Simulation summary

Task: estimate the ωB97M-V/SMD//B3LYP-D4 with no outer waters result for [Ru(C₃H₄N₂)₂(H₂O)₄]3+ (solvent: water) (octahedral, doublet, ligand bound by 2 ring N, protonated at ring N ×2; ligand, in any protonation state: pyrazole).
Answer: Wiberg index of the bond between ruthenium and the ligand's endocyclic nitrogen 0.56, lowest Wiberg index between ruthenium and an aqua ligand 0.32 and highest Wiberg bond index (WBI) between Ru and a coordinated water molecule 0.33

Q: What does scalar-relativistic r2SCAN give for the isolated neutral He–Kr diatomic system (lowest electronic state located, positive if the negative end points away from Kr)?
A: The dipole moment with the atoms 0.3 Å apart is 3.21 D, the dipole moment with the atoms 0.35 Å apart is 3.73 D, the dipole moment with the atoms 0.4 Å apart is 4.49 D, the dipole moment with the atoms 0.45 Å apart is 4.79 D, the dipole moment with the atoms 0.5 Å apart is 4.53 D and the dipole moment with the atoms 0.6 Å apart is 3.58 D.

Task: estimate the r2SCAN ΔSCF on r2SCAN+rVV10 geometries result for a Zr atom (bonded to 4 Cl, and to 4 Rh of the surface) of intact adsorbed ZrCl4 on bare (111)-oriented rhodium surface (adsorption density 1.01 nm⁻²) (remark: its lab check passed, but had no case like this; its calibration, in a metal, may not carry over; less sure for a transition metal in a compound).
Answer: Zr 3d5/2 core-electron binding energy (CEBE) from EF on a scale anchored to one measured line 180.33 eV

Q: What does r2SCAN meta-GGA give for an O atom (bonded to 4 In at 2.08 to 2.19 Å) in amorphous phase of In-Ga-Zn-O with 4:2:3 cation stoichiometry (no defects, quench #2) (remark: such values missed their lab check; a learned potential made the glass)?
A: The ¹⁷O quadrupolar coupling constant C_Q is 1.14 MHz and the asymmetry ηQ of the quadrupole coupling tensor is 0.30.

Q: What does LAK on r2SCAN geometries give for an O atom (neighbours Ga at 1.85 Å (which has 4 O), Ga at 1.89 Å (5 O), Zn at 1.97 Å (4 O); H at 2.25 Å; 2.25 Å from the defect) at interstitial H (charge 0; as H on metal; nearest metals Zn at 1.8 Å, Zn at 2.3 Å, Zn at 2.4 Å, Ga at 2.7 Å and Ga at 2.8 Å) in amorphous Ga-Zn-O with Ga:Zn = 1:2 (remark: a learned potential made the glass; the structure isn't a minimum in HSE06; this form is never the stable one in HSE06)?
A: The spin-up minus spin-down s-electron count in the atomic PAW sphere is 0.004 electrons and the p component of the local spin magnetization in the PAW sphere is 0.079 electrons.

Task: estimate the harmonic transition-state theory on RPBE//rev-vdW-DF2 result for the reaction H2O* → OH* + H* on Al/Ni-terminated NiAl(110) precovered with 10.7 O per nm² (0.94 nm² cell) (remark: the surface itself rearranges; the barrier may be too high, as the path starts above the reactants' lowest state).
Answer: log10 of the forward rate constant in s⁻¹ at 200 °C 1.1, log10 of the forward rate constant in s⁻¹ at 300 °C 3.1 and log10 of the forward rate constant in s⁻¹ at 400 °C 4.6

Task: estimate the RPBE on rescaled r2SCAN geometries result for a free-standing (110) slab, 0.62 nm thick, of ruthenium monosilicide (Pm3̄m) (number of atomic layers N = 3) (remark: not checked against measurements).
Answer: energy ΔE above the bulk crystalline phase (T = 0 K) 0.389 eV/atom and excess energy normalized by the nominal surface area at 0 K 1.52 J m-2

Task: estimate the LAK on r2SCAN geometries result for a Zn atom (bonded to 5 O; 2.38 Å from the defect) at an O vacancy holding two H (charge +2; as one H on metal and a hydroxyl; the missing O was bonded to 1 In, 1 Ga and 2 Zn; nearest metals Ga at 1.9 Å, Zn at 2.0 Å, Zn at 2.2 Å, In at 3.1 Å and Ga at 3.5 Å) in amorphous phase of In-Ga-Zn-O with 1:3:6 cation stoichiometry (remark: such values missed their lab check; a learned potential made the glass).
Answer: nuclear quadrupole coupling constant C_Q of ⁶⁷Zn -18.7 MHz

Q: What does r2SCAN meta-GGA give for an osmium substitutional on silicon (Os_Si) in beta-silicon nitride (P6₃/m) (total magnetic moment 2 μB for q = -4 and 1 μB for q = -5, metastable configuration at q = -5) (remark: one charge is never the lowest (negative U); the spin is unsure; an unsure charge correction; such values missed their lab check)?
A: The Franck–Condon relaxation energy in charge state -4 after a vertical transition from charge state -5 is 0.85 eV, the HR factor, q = -4, starting at the q = -5 geometry is 27, the effective vibrational quantum ħΩ at charge -4 along the generalized coordinate Q between charge states -4 and -5 is 25 meV, the Franck–Condon relaxation energy in charge state -5 after a vertical transition from charge state -4 is 1.07 eV, the HR factor, q = -5, starting at the q = -4 geometry is 31 and the effective vibrational quantum ħΩ at charge -5 along the generalized coordinate Q between charge states -4 and -5 is 29 meV.

Task: estimate the ωB97M-V//ωB97X-D3(BJ) result for S⁺ formation from ReS⁺ by Re loss in the gas phase (remark: not checked against measurements).
Answer: ΔE_diss(0 K) 5.87 eV

Q: What does r2SCAN meta-GGA give for Hf on Al's site in alpha-Al2O3 (R-3c) (charge -1)?
A: The average Bader charge of 3 Al atoms 4.9 Å from the defect center is 2.51 e and the average Bader charge of 3 O atoms 5.2 Å from the defect center is -1.65 e.

Q: What does r2SCAN+rVV10 give for pseudomorphic Rh on V(110) (2 monolayers) (remark: the slab's magnetism may be an artefact)?
A: The vacuum level relative to the Fermi level is 5.34 eV, the shortest interfacial bond length to substrate V is 2.52 Å, the mean Bader charge per first-layer atom is -0.39 e, the absolute Hirshfeld spin moment per atom of the top layer is 0.89 μ_B and the surface-layer d-band centre with respect to the Fermi level is -1.88 eV.

Task: estimate the PBE0-D3(BJ)//ωB97X-D3(BJ) result for the gas-phase dissociative electron attachment e⁻ + SnMe3Br → SnMe3 + Br⁻ (remark: not checked against measurements).
Answer: thermodynamic energy threshold E_thr at 0 K 0.44 eV

Task: estimate the r2SCAN+rVV10 result for the reaction Ru(C6H6)(chd) → C12H13Ru* + H* (by C-H scission; Ru(C6H6)(chd) = (benzene)(1,3-cyclohexadiene)ruthenium) at a full inhibitor layer of (dimethylamino)trimethylsilane (bound by SiMe3(NMe2) → SiC5H14N* + ½ H2; 1.9 per nm²) on Ru (0001), bare (in-plane cell area 1.57 nm²) (remark: the inhibitors move aside, over an unknown barrier).
Answer: qB(reacting C, TS) from Bader charge analysis -0.20 e and qB(reacting H, TS) from Bader charge analysis -0.01 e

Task: estimate the a collision-limit estimate on r2SCAN-D4//PBE0-D3(BJ) result for the gas-phase reaction SeH(nPr) → SeH + nPr (remark: not checked against measurements).
Answer: log₁₀ of the upper-bound high-pressure-limit rate coefficient in s⁻¹ at 200 °C -8.9, log₁₀ of the upper-bound high-pressure-limit rate coefficient in s⁻¹ at 300 °C -4.2 and log₁₀ of the upper-bound high-pressure-limit rate coefficient in s⁻¹ at 400 °C -0.9

Task: estimate the LAK on r2SCAN geometries result for an O atom (bonded to 2 In and 2 Ga at 1.85 to 2.52 Å) in a-InGaZnO₄ cooled at a rate of 3 × 10¹² K/s (no defects, quench #4) (remark: such values missed their lab check; a learned potential made the glass; the sign means little, as η is near 1).
Answer: ¹⁷O quadrupolar coupling constant C_Q -2.02 MHz

Task: estimate the ωB97M-V//PBE0-D3(BJ) result for gaseous BH3 (10 Pa in a N₂ background of 100 Pa) (remark: not checked against measurements).
Answer: log10 of the monomeric fraction of all formula units in equilibrium at 100 °C -6.1, log10 of the monomeric fraction of all formula units in equilibrium at 200 °C -3.6, log10 of the monomeric fraction of all formula units in equilibrium at 300 °C -2.0 and log10 of the monomeric fraction of all formula units in equilibrium at 400 °C -0.9

Q: What does HSE06-D3(BJ)//r2SCAN+rVV10 with a ωB97M-V cluster correction give for the etch step (*Ge)2GeCl2 → the surface without it + GeCl2(g) (GeCl2 leaving; once the site has reacted with 1 HCl) on Cl-terminated Ge(100)-(2×1), one Cl per dimer atom (1.28 nm² slab cell) (remark: r2SCAN+rVV10 missed its lab check on barriers; a lower path may exist; includes the strain of a crowded layer)?
A: The barrier height is 1.66 eV, the reverse barrier from an intermediate is 1.04 eV and the highest overall barrier between any state and a later state, with the desorption step counted is 2.09 eV.

Q: What does transition-state theory on HSE06-D3(BJ)//r2SCAN+rVV10 give for the reaction H2O(g) → OH* + H* (dissociative adsorption) at neighbouring atoms of two dimers in one row (bare Si and bare Si) on clean Si(001)-2x1 (in-plane supercell area 2.36 nm²) (remark: r2SCAN+rVV10 missed its lab check on barriers; the path was followed in a higher electronic state)?
A: The common logarithm of the barrier-crossing frequency per free site, in s⁻¹, from the gas at 1 Torr and 600 °C is 4.8, the common logarithm of the barrier-crossing frequency per free site, in s⁻¹, from the gas at 1 Torr and 800 °C is 4.4, the common logarithm of the barrier-crossing frequency per free site, in s⁻¹, from the gas at 1 Torr and 1000 °C is 4.1, the log10[k(400 °C)/s⁻¹], starting from the adsorbed state is 10.2, the log10[k(600 °C)/s⁻¹], starting from the adsorbed state is 10.7 and the log10[k(800 °C)/s⁻¹], starting from the adsorbed state is 11.0.

Q: What does ωB97M-V/C-PCM//B3LYP-D4 give for the aqueous cleavage of the Ga-O bond of Ga(OH)2(H2O)-OSn(OH)3 (a cluster model of an oxide of In, Ga, Zn or Sn, such as IGZO or ITO) by HF2⁻ (3 additional explicit water molecules, 1 M etchant, pathway in which the metal first binds the incoming group) (remark: this method missed its lab check; the change with temperature is unreliable; the metal has fewer neighbors than in many solids, so may react far more easily than its film; the metal may hold too few waters; ωB97M-V's barriers on metals are below measured ones; forms with a further bridge, which can be much lower, were left out)?
A: The log10 k (Eyring, per bond, k in s⁻¹, 80 °C, 1 M etchant) is 9.6.

Q: What does ωB97M-V//ωB97X-D3(BJ) give for O₂CH⁻ formation from gaseous ZrCl₃(O₂CH) by electron-induced ion-pair dissociation, leaving ZrCl₃⁺ (remark: not checked against measurements)?
A: The thermodynamic energy threshold E_thr at 0 K is 9.68 eV.

Q: What does B2GP-PLYP-D3(BJ)//ωB97X-D3(BJ) give for the gas-phase dissociation Sb(iPr)Cl2 → Sb(iPr)Cl + Cl (remark: not checked against measurements)?
A: The bond dissociation energy (BDE) at 0 K is 3.43 eV.

Q: What does r2SCAN meta-GGA give for a near-interface Si dangling bond with two C and one N back-bonds at nitrided SiO2 on 4H-SiC(11-20) (0.7 Å from interface 1, 4H-SiC side) (remark: one site in one model; the same calculation in HSE06 failed its lab check)?
A: The thermodynamic charge-state transition energy (+1/0) measured from the valence band top of 4H-SiC is 0.91 eV and the thermodynamic charge-state transition energy (0/-1) measured from the valence band top of 4H-SiC is 2.37 eV.

Q: What does ωB97M(2)//PBE0-D3(BJ) give for the gas-phase reaction SiMe3(SH) → SiMe3 + SH (remark: not checked against measurements)?
A: The DH_298 (bond dissociation enthalpy) is 399.4 kJ/mol.